{"compound": "SiCl2 adsorbed on Si-terminated tetragonal WSi2(112) precovered with 4.8 N per nm²", "system": "1.24 nm² cell", "method": "rev-vdW-DF2", "remark": "this method missed its lab check on clean surfaces; the surface itself rearranges; the layer has a lower arrangement that the search missed", "surface binding energy of the adsorbate, Eb (negative if bound) [eV]": -2.17, "adsorption energy relative to that on the clean surface (positive = destabilized) [eV]": 0.03}
{"compound": "Si2Cl6 on clean Si0.5Ge0.5(100), p(2×2) reconstruction with asymmetric (buckled) dimers", "system": "associative (non-dissociative) adsorption at 0.82 nm⁻²", "method": "r²SCAN+rVV10", "remark": "this method missed its lab check; one random arrangement of the alloy; at best metastable, as a reacted form is lower in r2SCAN+rVV10", "adsorption energy, negative when adsorption is favourable [eV]": -0.74}
{"compound": "RuCl4 adsorbed on the Ru(0001) surface precovered with 11.8 × 10^14 Si atoms/cm²", "system": "slab area 1.02 × 10⁻¹⁴ cm² per cell", "method": "r²SCAN+rVV10//rev-vdW-DF2", "remark": "the same calculation in rev-vdW-DF2 missed its lab check on clean surfaces; it may split as it lands; the layer has a lower arrangement that the search missed; may be bound too weakly, as this method favours another spin", "surface binding energy of the adsorbate, Eb (negative if bound) [eV]": -6.16, "adsorption energy relative to that on the clean surface (positive = destabilized) [eV]": 0.58}
{"compound": "hexafluoroacetylacetone (enol) adsorbed on bare monoclinic HfO2(001)", "system": "associative (non-dissociative) adsorption at 0.95 nm⁻²", "method": "rev-vdW-DF2//r²SCAN+rVV10", "remark": "not checked against measurements; the surface is metastable, as it has a lower form; at best metastable, as a reacted form is lower in r2SCAN+rVV10; a bond of the surface opens", "adsorption energy, negative when adsorption is favourable [eV]": -2.76}
{"compound": "SiH3Cl adsorbed on Si-terminated PtSi(011) (axes b < a < c) with 6.3 Cl per nm² adsorbed beforehand", "system": "slab area 1.58 × 10⁻¹⁴ cm² per cell", "method": "RPBE//rev-vdW-DF2", "remark": "the same calculation in rev-vdW-DF2 missed its lab check on clean surfaces", "surface binding energy of the adsorbate, Eb (negative if bound) [eV]": 0.27, "adsorption energy relative to that on the clean surface (positive = destabilized) [eV]": 0.08}
{"compound": "H2 adsorbed on Ni-terminated δ-Ni2Si(100) (axes b < a < c) precovered with 13.4 Si per nm²", "system": "1.05 nm² cell", "method": "r²SCAN+rVV10//rev-vdW-DF2", "remark": "the same calculation in rev-vdW-DF2 missed its lab check on clean surfaces", "surface binding energy of the adsorbate, Eb (negative if bound) [eV]": -0.08}
{"compound": "CH3 adsorbed on Mo(321) precovered with 3.6 N(CH3)2 per nm²", "system": "1.11 nm² cell", "method": "RPBE//rev-vdW-DF2", "remark": "the same calculation in rev-vdW-DF2 missed its lab check on clean surfaces", "surface binding energy of the adsorbate, Eb (negative if bound) [eV]": -1.43, "adsorption energy relative to that on the clean surface (positive = destabilized) [eV]": 0.91}
{"compound": "C2H4 adsorbed on a bare In0.5Ga0.5As(110) slab", "system": "associative (non-dissociative) adsorption at 0.69 nm⁻²", "method": "RPBE-D3//r²SCAN+rVV10", "remark": "the same calculation in r2SCAN+rVV10 missed its lab check; the alloy is an ordered stand-in", "adsorption energy, negative when adsorption is favourable [eV]": -0.41}
{"compound": "CO adsorption on the bare tetragonal-phase SrTiO3(001) slab, SrO termination", "system": "associative (non-dissociative) adsorption at 0.83 nm⁻²", "method": "RPBE-D3//r²SCAN+rVV10", "remark": "the real surface's reconstruction is left out; a bond of the surface opens", "adsorption energy, negative when adsorption is favourable [eV]": -0.89}
{"compound": "HfCp(NMe2)3 adsorbed on bare β-Mo2N(001)", "system": "associative (non-dissociative) adsorption at 0.69 nm⁻²", "method": "r²SCAN+rVV10", "remark": "this method missed its lab check; partly dissociated, with a bond stretched by over 18%; the surface is metastable, as it has a lower form", "adsorption energy, negative when adsorption is favourable [eV]": -3.89}
{"compound": "AlEt3 adsorbed on bare hexagonal La2O3(0001)", "system": "associative (non-dissociative) adsorption at 0.83 nm⁻²", "method": "ωB97M-V//r²SCAN+rVV10", "remark": "not checked against measurements; counts from the monomer, though the vapour can be largely dimers", "adsorption energy, negative when adsorption is favourable [eV]": -2.57}
{"compound": "CH3 adsorbed on (100)-oriented, Co/Si-terminated CoSi after predeposition of 20.5 Co atoms per nm²", "system": "slab area 1.17 × 10⁻¹⁴ cm² per cell", "method": "RPBE//rev-vdW-DF2", "remark": "the same calculation in rev-vdW-DF2 missed its lab check on clean surfaces", "surface binding energy of the adsorbate, Eb (negative if bound) [eV]": -1.78, "adsorption energy relative to that on the clean surface (positive = destabilized) [eV]": 0.01}
{"compound": "HI/Ir(111) (methylcyclopentadienyl precoverage 1.9 nm⁻²)", "system": "slab area 1.61 × 10⁻¹⁴ cm² per cell", "method": "rev-vdW-DF2", "remark": "this method missed its lab check on clean surfaces", "surface binding energy of the adsorbate, Eb (negative if bound) [eV]": -0.48}
{"compound": "HCl on CoSi2(111) with Si termination and an Cl precoverage of 9.0 per nm²", "system": "slab area 1.12 × 10⁻¹⁴ cm² per cell", "method": "RPBE//rev-vdW-DF2", "remark": "the same calculation in rev-vdW-DF2 missed its lab check on clean surfaces; the surface itself rearranges; may include a further rebuilding of the surface", "surface binding energy of the adsorbate, Eb (negative if bound) [eV]": 0.05, "adsorption energy relative to that on the clean surface (positive = destabilized) [eV]": 0.05}
{"compound": "SiH3(NMe2) adsorbed on fluorinated MgO(111), with 13.1 bridging F per nm²", "system": "coverage 1.09 per nm², intact", "method": "HSE06-D3//r²SCAN+rVV10", "remark": "not checked against measurements", "adsorption energy, negative when adsorption is favourable [eV]": -0.54}
{"compound": "chd adsorbed on Rh(111) precovered with 7.9 CO per nm²", "system": "1.01 nm² cell, chd: 1,3-cyclohexadiene", "method": "r²SCAN+rVV10//rev-vdW-DF2", "remark": "the same calculation in rev-vdW-DF2 missed its lab check on clean surfaces; the slab's lower magnetic state isn't used", "surface binding energy of the adsorbate, Eb (negative if bound) [eV]": -2.35, "adsorption energy relative to that on the clean surface (positive = destabilized) [eV]": 0.46}
{"compound": "NF3 on a fluorinated rutile SnO2(110) slab with 4.7 terminal and 4.7 bridging F per square nanometre", "system": "associative (non-dissociative) adsorption at 0.78 nm⁻²", "method": "r²SCAN+rVV10", "remark": "not checked against measurements; depends on the slab's thickness", "adsorption energy, negative when adsorption is favourable [eV]": -0.26}
{"compound": "atomic I adsorbed on Al/Ni-terminated NiAl(110) precovered with 7.5 I per nm²", "system": "0.94 nm² cell", "method": "optB88-vdW//rev-vdW-DF2", "remark": "the same calculation in rev-vdW-DF2 missed its lab check on clean surfaces; the layer rearranges into a higher form than its reference, and a lower one may exist", "surface binding energy of the adsorbate, Eb (negative if bound) [eV]": -1.68, "adsorption energy relative to that on the clean surface (positive = destabilized) [eV]": 0.99}
{"compound": "WCl5 adsorbed on bare InP(110)", "system": "coverage 0.68 per nm², intact", "method": "r²SCAN+rVV10", "remark": "this method missed its lab check", "adsorption energy, negative when adsorption is favourable [eV]": -2.12}
{"compound": "CH3CH2CH2N(CH3)CH3 adsorbed on the (010) surface of NiSi with mixed Ni/Si termination (lattice parameters b < a < c)", "method": "r²SCAN+rVV10//rev-vdW-DF2", "remark": "the same calculation in rev-vdW-DF2 missed its lab check", "surface binding energy of the adsorbate, Eb (negative if bound) [eV]": -1.52, "formation energy (gas-phase references: CH4, NH3, H2) [eV]": 2.82}
{"compound": "PH3 on clean α-Al2O3(1-102)", "system": "associative (non-dissociative) adsorption at 0.82 nm⁻²", "method": "rev-vdW-DF2//r²SCAN+rVV10", "remark": "not checked against measurements", "adsorption energy, negative when adsorption is favourable [eV]": -0.81}
{"compound": "SiH3N(CH3)2 adsorbed on Si-terminated IrSi(011) (axes b < a < c) with 19.1 Ir per nm² adsorbed beforehand", "system": "slab area 1.57 × 10⁻¹⁴ cm² per cell", "method": "RPBE//rev-vdW-DF2", "remark": "the same calculation in rev-vdW-DF2 missed its lab check on clean surfaces; it may split as it lands", "surface binding energy of the adsorbate, Eb (negative if bound) [eV]": -0.54}
{"compound": "Si2Cl6* on PF3-precovered Si-terminated t-MoSi2(112) (3.2 PF3 per nm²)", "system": "slab area 1.24 × 10⁻¹⁴ cm² per cell", "method": "rev-vdW-DF2", "remark": "this method missed its lab check on clean surfaces; an adsorbed state may be short-lived", "surface binding energy of the adsorbate, Eb (negative if bound) [eV]": -0.59, "adsorption energy relative to that on the clean surface (positive = destabilized) [eV]": -0.01}
{"compound": "SiH2Cl2 adsorbed on As-S dimer-terminated GaAs(100)-(2×2)", "system": "associative (non-dissociative) adsorption at 0.78 nm⁻²", "method": "HSE06-D3//r²SCAN+rVV10", "remark": "not checked against measurements", "adsorption energy, negative when adsorption is favourable [eV]": -0.69}